First-principles data

Q: What does PET-OMat-S (machine-learned potential) give for Mg2HgZnSeTe3 (#8)?
A: The K0 is 37 GPa.